Simulation summary

| compound | system | theory | remark | result |
|---|---|---|---|---|
| bare β-Ga2O3(010) | surface Ga atom (bonded to 3 O, and to O of the adsorbate; 0.2 Å below the adsorbate-free surface's top heavy atom) beside reacted MoO2Cl2 (split into ClMoO2 (on Ga and O) and Cl (on Ga)), coverage 0.73 per nm² | r²SCAN+rVV10 | the surface is metastable, as it has a lower form; other products may be lower | Ga-O bond length (min) 1.76 angstrom; longest Ga-O bond distance 1.92 angstrom; substrate–adsorbate bond distance d(Ga–O) 1.90 angstrom |
| the gas-phase protolysis SiF(OCH3)3 + HF → SiF2(OCH3)2 + CH3OH | - | r²SCAN-D4//ωB97X-D3(BJ) | - | enthalpy change from reactants to products at 298 K -36.8 kJ/mol |